Simulation summary

formula  system  functional  remark  result
the gas-phase oxygen transfer Pt(CH3)2(CO)2 + N2O → PtO(CH3)2(CO)2 + N2  -  transition-state theory with Eckart tunneling on ωB97M-V//ωB97X-D3(BJ)  this method missed its lab check on rates; a far lower saddle may exist  log10 k at 100 °C (high-pressure limit, k in cm³ molecule⁻¹ s⁻¹) -42.9; log10 k at 200 °C (high-pressure limit, k in cm³ molecule⁻¹ s⁻¹) -36.5; log10 k at 300 °C (high-pressure limit, k in cm³ molecule⁻¹ s⁻¹) -32.3; log10 k at 400 °C (high-pressure limit, k in cm³ molecule⁻¹ s⁻¹) -29.4
gas-phase protolysis TiCpCl3 + HI → TiCpCl2I + HCl  -  transition-state theory with Eckart tunneling on r2SCAN-D4//ωB97X-D3(BJ)  the same calculation in ωB97M-V missed its lab check on rates  log10 k at 100 °C (high-pressure limit, k in cm³ molecule⁻¹ s⁻¹) -22.4; log10 k at 200 °C (high-pressure limit, k in cm³ molecule⁻¹ s⁻¹) -20.7; log10 k at 300 °C (high-pressure limit, k in cm³ molecule⁻¹ s⁻¹) -19.5; log10 k at 400 °C (high-pressure limit, k in cm³ molecule⁻¹ s⁻¹) -18.7
gas-phase ligand exchange between SiH(OCH3)3 and BH3 to form SiH2(OCH3)2 and BH2OCH3  -  transition-state theory with Eckart tunneling on PW6B95-D3(BJ)//ωB97X-D3(BJ)  not checked against measurements; overstated, as the saddle lies below the reactants  log10 k at 100 °C (high-pressure limit, k in cm³ molecule⁻¹ s⁻¹) -13.2; log10 k at 200 °C (high-pressure limit, k in cm³ molecule⁻¹ s⁻¹) -13.5; log10 k at 300 °C (high-pressure limit, k in cm³ molecule⁻¹ s⁻¹) -13.6; log10 k at 400 °C (high-pressure limit, k in cm³ molecule⁻¹ s⁻¹) -13.6
the gas-phase oxidative addition CuCp + H2O → CuHCp(OH)  -  transition-state theory with Eckart tunneling on r2SCAN-D4//ωB97X-D3(BJ)  the same calculation in ωB97M-V missed its lab check on rates; may be far slower at low pressure  log10 k at 100 °C (high-pressure limit, k in cm³ molecule⁻¹ s⁻¹) -13.6; log10 k at 200 °C (high-pressure limit, k in cm³ molecule⁻¹ s⁻¹) -13.3; log10 k at 300 °C (high-pressure limit, k in cm³ molecule⁻¹ s⁻¹) -13.1; log10 k at 400 °C (high-pressure limit, k in cm³ molecule⁻¹ s⁻¹) -12.9
gas-phase protolysis Ru(C2H5)Cp(CO)2 + H2O2 → Ru(OOH)Cp(CO)2 + C2H6  -  transition-state theory with Eckart tunneling on r2SCAN-D4//ωB97X-D3(BJ)  the same calculation in ωB97M-V missed its lab check on rates  log10 k at 100 °C (high-pressure limit, k in cm³ molecule⁻¹ s⁻¹) -33.8; log10 k at 200 °C (high-pressure limit, k in cm³ molecule⁻¹ s⁻¹) -29.7; log10 k at 300 °C (high-pressure limit, k in cm³ molecule⁻¹ s⁻¹) -27.0; log10 k at 400 °C (high-pressure limit, k in cm³ molecule⁻¹ s⁻¹) -25.0
the gas-phase ligand exchange RuOF4 + AlI3 → RuOF3I + AlFI2  -  transition-state theory with Eckart tunneling on ωB97M-V//ωB97X-D3(BJ)  not checked against measurements; in ωB97M-V at 300 °C it's limited by collisions, so only an upper bound; overstated, as the saddle lies below the reactants  log10 k at 100 °C (high-pressure limit, k in cm³ molecule⁻¹ s⁻¹) -9.7; log10 k at 200 °C (high-pressure limit, k in cm³ molecule⁻¹ s⁻¹) -9.7; log10 k at 300 °C (high-pressure limit, k in cm³ molecule⁻¹ s⁻¹) -9.6; log10 k at 400 °C (high-pressure limit, k in cm³ molecule⁻¹ s⁻¹) -9.6
vapor-phase conversion of AlH(CH3)2 to Al(CH3C(O)O)(CH3)2 by protonolysis with CH3C(O)OH (byproduct H2)  -  transition-state theory with Eckart tunneling on PBE0-D3(BJ)//ωB97X-D3(BJ)  the same calculation in ωB97M-V missed its lab check on rates; in ωB97M-V at 300 °C it's limited by collisions, so only an upper bound; overstated, as the saddle lies below the reactants  log10 k at 100 °C (high-pressure limit, k in cm³ molecule⁻¹ s⁻¹) -9.4; log10 k at 200 °C (high-pressure limit, k in cm³ molecule⁻¹ s⁻¹) -9.3; log10 k at 300 °C (high-pressure limit, k in cm³ molecule⁻¹ s⁻¹) -9.3; log10 k at 400 °C (high-pressure limit, k in cm³ molecule⁻¹ s⁻¹) -9.3
gas-phase ligand exchange TiCpCl3 + SiH3N(CH3)2 → Ti(N(CH3)2)CpCl2 + SiH3Cl  -  transition-state theory with Eckart tunneling on ωB97M-V//ωB97X-D3(BJ)  not checked against measurements  log10 k at 100 °C (high-pressure limit, k in cm³ molecule⁻¹ s⁻¹) -25.7; log10 k at 200 °C (high-pressure limit, k in cm³ molecule⁻¹ s⁻¹) -23.9; log10 k at 300 °C (high-pressure limit, k in cm³ molecule⁻¹ s⁻¹) -22.7; log10 k at 400 °C (high-pressure limit, k in cm³ molecule⁻¹ s⁻¹) -21.8
gas-phase oxidative addition CuCp + SiH2Cl2 → Cu(SiH2Cl)CpCl  -  transition-state theory with Eckart tunneling on PBE0-D3(BJ)//ωB97X-D3(BJ)  the same calculation in ωB97M-V missed its lab check on rates; overstated, as the saddle lies below the reactants; may be far slower at low pressure  log10 k at 100 °C (high-pressure limit, k in cm³ molecule⁻¹ s⁻¹) -9.5; log10 k at 200 °C (high-pressure limit, k in cm³ molecule⁻¹ s⁻¹) -9.6; log10 k at 300 °C (high-pressure limit, k in cm³ molecule⁻¹ s⁻¹) -10.0; log10 k at 400 °C (high-pressure limit, k in cm³ molecule⁻¹ s⁻¹) -10.6
protolytic elimination of H2 from AlH(CH3)2 + PH3 to form Al(CH3)2(PH2) in the gas phase  -  transition-state theory with Eckart tunneling on ωB97M-V//ωB97X-D3(BJ)  this method missed its lab check on rates  log10 k at 100 °C (high-pressure limit, k in cm³ molecule⁻¹ s⁻¹) -23.6; log10 k at 200 °C (high-pressure limit, k in cm³ molecule⁻¹ s⁻¹) -21.5; log10 k at 300 °C (high-pressure limit, k in cm³ molecule⁻¹ s⁻¹) -20.1; log10 k at 400 °C (high-pressure limit, k in cm³ molecule⁻¹ s⁻¹) -19.0
gas-phase protolysis Si(CH3)3(N(CH3)2) + CH3C(O)OH → Si(CH3)3(OC(CH3)(O)) + HN(CH3)2  -  transition-state theory with Eckart tunneling on ωB97M-V//ωB97X-D3(BJ)  this method missed its lab check on rates; overstated, as the saddle lies below the reactants  log10 k at 100 °C (high-pressure limit, k in cm³ molecule⁻¹ s⁻¹) -18.2; log10 k at 200 °C (high-pressure limit, k in cm³ molecule⁻¹ s⁻¹) -17.8; log10 k at 300 °C (high-pressure limit, k in cm³ molecule⁻¹ s⁻¹) -17.5; log10 k at 400 °C (high-pressure limit, k in cm³ molecule⁻¹ s⁻¹) -17.3
the gas-phase abstraction RhH(CO)4 + Cl → Rh(CO)4 + HCl  -  transition-state theory with Eckart tunneling on r2SCAN-D4//ωB97X-D3(BJ)  not checked against measurements; in ωB97M-V at 300 °C it's limited by collisions, so only an upper bound; overstated, as the saddle lies below the reactants  log10 k at 100 °C (high-pressure limit, k in cm³ molecule⁻¹ s⁻¹) -9.4; log10 k at 200 °C (high-pressure limit, k in cm³ molecule⁻¹ s⁻¹) -9.3; log10 k at 300 °C (high-pressure limit, k in cm³ molecule⁻¹ s⁻¹) -9.3; log10 k at 400 °C (high-pressure limit, k in cm³ molecule⁻¹ s⁻¹) -9.3
formation of YCl2 and SiCl4 from YCl3 and SiCl3 via gas-phase abstraction  -  transition-state theory with Eckart tunneling on CCSD(T)//ωB97X-D3(BJ)  not checked against measurements; in ωB97M-V at 300 °C it's limited by the products' separation, so only an upper bound; overstated, as the saddle lies below the reactants; its basis overbinds saddles with such heavy atoms, so the barrier is probably too low  log10 k at 100 °C (high-pressure limit, k in cm³ molecule⁻¹ s⁻¹) -18.7; log10 k at 200 °C (high-pressure limit, k in cm³ molecule⁻¹ s⁻¹) -16.9; log10 k at 300 °C (high-pressure limit, k in cm³ molecule⁻¹ s⁻¹) -15.7; log10 k at 400 °C (high-pressure limit, k in cm³ molecule⁻¹ s⁻¹) -14.8
gas-phase ligand exchange between WO2(CH3)Cl and Al(CH3)3 to form WO2(CH3)2 and Al(CH3)2Cl  -  transition-state theory with Eckart tunneling on CCSD(T)//ωB97X-D3(BJ)  not checked against measurements; overstated, as the saddle lies below the reactants; the pair may be trapped as a complex; its basis overbinds saddles with such heavy atoms, so the barrier is probably too low  log10 k at 100 °C (high-pressure limit, k in cm³ molecule⁻¹ s⁻¹) -9.8; log10 k at 200 °C (high-pressure limit, k in cm³ molecule⁻¹ s⁻¹) -10.9; log10 k at 300 °C (high-pressure limit, k in cm³ molecule⁻¹ s⁻¹) -11.8; log10 k at 400 °C (high-pressure limit, k in cm³ molecule⁻¹ s⁻¹) -12.3
protolytic elimination of HF from MoO2F2 + H2O2 to form MoO2(OOH)F in the gas phase  -  transition-state theory with Eckart tunneling on CCSD(T)//ωB97X-D3(BJ)  the same calculation in ωB97M-V missed its lab check on rates; its basis overbinds saddles with such heavy atoms, so the barrier is probably too low  log10 k at 100 °C (high-pressure limit, k in cm³ molecule⁻¹ s⁻¹) -17.2; log10 k at 200 °C (high-pressure limit, k in cm³ molecule⁻¹ s⁻¹) -16.6; log10 k at 300 °C (high-pressure limit, k in cm³ molecule⁻¹ s⁻¹) -16.2; log10 k at 400 °C (high-pressure limit, k in cm³ molecule⁻¹ s⁻¹) -15.9
gas-phase ligand exchange between WOF4 and SiCl4 to form WOClF3 and SiCl3F  -  transition-state theory with Eckart tunneling on ωB97M-V//ωB97X-D3(BJ)  not checked against measurements; part of the path wasn't followed, so the barrier may be higher  log10 k at 100 °C (high-pressure limit, k in cm³ molecule⁻¹ s⁻¹) -24.8; log10 k at 200 °C (high-pressure limit, k in cm³ molecule⁻¹ s⁻¹) -22.7; log10 k at 300 °C (high-pressure limit, k in cm³ molecule⁻¹ s⁻¹) -21.3; log10 k at 400 °C (high-pressure limit, k in cm³ molecule⁻¹ s⁻¹) -20.3
protolytic elimination of H2 from GeH2(OH)2 + H2O to form GeH(OH)3 in the gas phase  -  transition-state theory with Eckart tunneling on PBE0-D3(BJ)//ωB97X-D3(BJ)  the same calculation in ωB97M-V missed its lab check on rates  log10 k at 100 °C (high-pressure limit, k in cm³ molecule⁻¹ s⁻¹) -33.1; log10 k at 200 °C (high-pressure limit, k in cm³ molecule⁻¹ s⁻¹) -29.1; log10 k at 300 °C (high-pressure limit, k in cm³ molecule⁻¹ s⁻¹) -26.4; log10 k at 400 °C (high-pressure limit, k in cm³ molecule⁻¹ s⁻¹) -24.5
silylation channel of the gas-phase SiH3N(CH3)2 + Si2Cl6 reaction leading to CH3N(CH3)SiH2SiCl3 + SiHCl3  -  transition-state theory with Eckart tunneling on r2SCAN-D4//ωB97X-D3(BJ)  not checked against measurements  log10 k at 100 °C (high-pressure limit, k in cm³ molecule⁻¹ s⁻¹) -42.9; log10 k at 200 °C (high-pressure limit, k in cm³ molecule⁻¹ s⁻¹) -37.1; log10 k at 300 °C (high-pressure limit, k in cm³ molecule⁻¹ s⁻¹) -33.3; log10 k at 400 °C (high-pressure limit, k in cm³ molecule⁻¹ s⁻¹) -30.6
gas-phase ligand exchange Ni(Me-amd)2 + AlH3 → NiH(Me-amd) + AlH2(Me-amd)  Me-amd: N,N'-dimethylacetamidinate  transition-state theory with Eckart tunneling on r2SCAN-D4//ωB97X-D3(BJ)  not checked against measurements; in ωB97M-V at 300 °C it's limited by collisions, so only an upper bound; needs a change of spin, so may be far slower; overstated, as the saddle lies below the reactants; the pair may be trapped as a complex  log10(k_∞/cm³ molecule⁻¹ s⁻¹) at 100 °C on the triplet surface -9.4; log10(k_∞/cm³ molecule⁻¹ s⁻¹) at 200 °C on the triplet surface -9.3; log10(k_∞/cm³ molecule⁻¹ s⁻¹) at 300 °C on the triplet surface -9.3; log10(k_∞/cm³ molecule⁻¹ s⁻¹) at 400 °C on the triplet surface -9.2
gas-phase ligand exchange Rh(acac)(cod) + AlI3 → Rh(cod)I + Al(acac)I2  acac: acetylacetonate, cod: 1,5-cyclooctadiene  transition-state theory with Eckart tunneling on ωB97M-V//ωB97X-D3(BJ)  not checked against measurements; a far lower saddle may exist; overstated, as the saddle lies below the reactants; another path may be far faster  log10 k at 100 °C (high-pressure limit, k in cm³ molecule⁻¹ s⁻¹) -10.2; log10 k at 200 °C (high-pressure limit, k in cm³ molecule⁻¹ s⁻¹) -11.4; log10 k at 300 °C (high-pressure limit, k in cm³ molecule⁻¹ s⁻¹) -12.3; log10 k at 400 °C (high-pressure limit, k in cm³ molecule⁻¹ s⁻¹) -12.9
protolytic elimination of HCl from Hf(NH2)Cl3 + NH3 to form Hf(NH2)2Cl2 in the gas phase  -  transition-state theory with Eckart tunneling on PBE0-D3(BJ)//ωB97X-D3(BJ)  the same calculation in ωB97M-V missed its lab check on rates  log10 k at 100 °C (high-pressure limit, k in cm³ molecule⁻¹ s⁻¹) -25.4; log10 k at 200 °C (high-pressure limit, k in cm³ molecule⁻¹ s⁻¹) -22.9; log10 k at 300 °C (high-pressure limit, k in cm³ molecule⁻¹ s⁻¹) -21.1; log10 k at 400 °C (high-pressure limit, k in cm³ molecule⁻¹ s⁻¹) -19.9
gas-phase protolysis Pt(CH3)3Cp + HBr → Pt(CH3)3Br + CpH  -  transition-state theory with Eckart tunneling on PW6B95-D3(BJ)//ωB97X-D3(BJ)  the same calculation in ωB97M-V missed its lab check on rates  log10 k at 100 °C (high-pressure limit, k in cm³ molecule⁻¹ s⁻¹) -23.4; log10 k at 200 °C (high-pressure limit, k in cm³ molecule⁻¹ s⁻¹) -21.3; log10 k at 300 °C (high-pressure limit, k in cm³ molecule⁻¹ s⁻¹) -19.9; log10 k at 400 °C (high-pressure limit, k in cm³ molecule⁻¹ s⁻¹) -18.9
Rh(Me-amd)(CO)2(g) + N2H4(g) → Rh(NH2NH)(CO)2(g) + HMe-amd(g)  HMe-amd: N,N'-dimethylacetamidine, Me-amd: N,N'-dimethylacetamidinate  transition-state theory with Eckart tunneling on PBE0-D3(BJ)//ωB97X-D3(BJ)  the same calculation in ωB97M-V missed its lab check on rates; overstated, as the saddle lies below the reactants  log10 k at 100 °C (high-pressure limit, k in cm³ molecule⁻¹ s⁻¹) -13.4; log10 k at 200 °C (high-pressure limit, k in cm³ molecule⁻¹ s⁻¹) -12.5; log10 k at 300 °C (high-pressure limit, k in cm³ molecule⁻¹ s⁻¹) -12.6; log10 k at 400 °C (high-pressure limit, k in cm³ molecule⁻¹ s⁻¹) -12.9
gas-phase reaction between Nb(CH3)3Cl2 and SiF2 yielding the insertion product Nb(SiF2CH3)(CH3)2Cl2  -  transition-state theory with Eckart tunneling on PW6B95-D3(BJ)//ωB97X-D3(BJ)  the same calculation in ωB97M-V missed its lab check on rates; overstated, as the saddle lies below the reactants; may be far slower at low pressure  log10 k at 100 °C (high-pressure limit, k in cm³ molecule⁻¹ s⁻¹) -12.4; log10 k at 200 °C (high-pressure limit, k in cm³ molecule⁻¹ s⁻¹) -12.6; log10 k at 300 °C (high-pressure limit, k in cm³ molecule⁻¹ s⁻¹) -12.7; log10 k at 400 °C (high-pressure limit, k in cm³ molecule⁻¹ s⁻¹) -12.8
the gas-phase protolysis BClI2 + HI → BI3 + HCl  -  transition-state theory with Eckart tunneling on r2SCAN-D4//ωB97X-D3(BJ)  the same calculation in ωB97M-V missed its lab check on rates  log10 k at 100 °C (high-pressure limit, k in cm³ molecule⁻¹ s⁻¹) -25.9; log10 k at 200 °C (high-pressure limit, k in cm³ molecule⁻¹ s⁻¹) -23.3; log10 k at 300 °C (high-pressure limit, k in cm³ molecule⁻¹ s⁻¹) -21.6; log10 k at 400 °C (high-pressure limit, k in cm³ molecule⁻¹ s⁻¹) -20.3
protolytic elimination of H2 from GeH3I + HI to form GeH2I2 in the gas phase  -  transition-state theory with Eckart tunneling on PBE0-D3(BJ)//ωB97X-D3(BJ)  the same calculation in ωB97M-V missed its lab check on rates  log10 k at 100 °C (high-pressure limit, k in cm³ molecule⁻¹ s⁻¹) -31.1; log10 k at 200 °C (high-pressure limit, k in cm³ molecule⁻¹ s⁻¹) -27.2; log10 k at 300 °C (high-pressure limit, k in cm³ molecule⁻¹ s⁻¹) -24.6; log10 k at 400 °C (high-pressure limit, k in cm³ molecule⁻¹ s⁻¹) -22.8
gas-phase reaction HfCp2Cl2 + Si(NH2)4 → Hf(NH2)Cp2Cl + SiCl(NH2)3  second reactant: a molecular model of an amino group; surface modeled: silicon nitride  transition-state theory with Eckart tunneling on PW6B95-D3(BJ)//ωB97X-D3(BJ)  not checked against measurements; part of the path wasn't followed, so the barrier may be higher  log10 k at 100 °C (high-pressure limit, k in cm³ molecule⁻¹ s⁻¹) -27.1; log10 k at 200 °C (high-pressure limit, k in cm³ molecule⁻¹ s⁻¹) -24.7; log10 k at 300 °C (high-pressure limit, k in cm³ molecule⁻¹ s⁻¹) -23.1; log10 k at 400 °C (high-pressure limit, k in cm³ molecule⁻¹ s⁻¹) -21.9
gas-phase ligand exchange MoCp2Cl2 + BH3 → MoHCp2Cl + BH2Cl  -  transition-state theory with Eckart tunneling on r2SCAN-D4//ωB97X-D3(BJ)  not checked against measurements  log10 k at 100 °C (high-pressure limit, k in cm³ molecule⁻¹ s⁻¹) -19.1; log10 k at 200 °C (high-pressure limit, k in cm³ molecule⁻¹ s⁻¹) -18.0; log10 k at 300 °C (high-pressure limit, k in cm³ molecule⁻¹ s⁻¹) -17.3; log10 k at 400 °C (high-pressure limit, k in cm³ molecule⁻¹ s⁻¹) -16.7
protolytic elimination of HCl from SiCl2(OH)2 + H2O to form SiCl(OH)3 in the gas phase  -  transition-state theory with Eckart tunneling on CCSD(T)//ωB97X-D3(BJ)  the same calculation in ωB97M-V missed its lab check on rates; part of the path wasn't followed, so the barrier may be higher  log10 k at 100 °C (high-pressure limit, k in cm³ molecule⁻¹ s⁻¹) -22.8; log10 k at 200 °C (high-pressure limit, k in cm³ molecule⁻¹ s⁻¹) -21.0; log10 k at 300 °C (high-pressure limit, k in cm³ molecule⁻¹ s⁻¹) -19.9; log10 k at 400 °C (high-pressure limit, k in cm³ molecule⁻¹ s⁻¹) -19.0
the gas-phase ligand exchange SiHI2CH3 + Al(CH3)3 → SiI2(CH3)2 + AlH(CH3)2  -  transition-state theory with Eckart tunneling on r2SCAN-D4//ωB97X-D3(BJ)  not checked against measurements  log10 k at 100 °C (high-pressure limit, k in cm³ molecule⁻¹ s⁻¹) -26.4; log10 k at 200 °C (high-pressure limit, k in cm³ molecule⁻¹ s⁻¹) -24.2; log10 k at 300 °C (high-pressure limit, k in cm³ molecule⁻¹ s⁻¹) -22.7; log10 k at 400 °C (high-pressure limit, k in cm³ molecule⁻¹ s⁻¹) -21.7
gas-phase protolysis TaH3Cp2 + HCl → TaH2Cp2Cl + H2  -  transition-state theory with Eckart tunneling on r2SCAN-D4//ωB97X-D3(BJ)  the same calculation in ωB97M-V missed its lab check on rates  log10 k at 100 °C (high-pressure limit, k in cm³ molecule⁻¹ s⁻¹) -21.9; log10 k at 200 °C (high-pressure limit, k in cm³ molecule⁻¹ s⁻¹) -19.9; log10 k at 300 °C (high-pressure limit, k in cm³ molecule⁻¹ s⁻¹) -18.5; log10 k at 400 °C (high-pressure limit, k in cm³ molecule⁻¹ s⁻¹) -17.5
formation of TaF4 and GeH3F from TaF5 and GeH3 via gas-phase abstraction  -  transition-state theory with Eckart tunneling on ωB97M-V//ωB97X-D3(BJ)  not checked against measurements; strong spin-orbit coupling is left out  log10 k at 100 °C (high-pressure limit, k in cm³ molecule⁻¹ s⁻¹) -19.1; log10 k at 200 °C (high-pressure limit, k in cm³ molecule⁻¹ s⁻¹) -17.8; log10 k at 300 °C (high-pressure limit, k in cm³ molecule⁻¹ s⁻¹) -17.0; log10 k at 400 °C (high-pressure limit, k in cm³ molecule⁻¹ s⁻¹) -16.4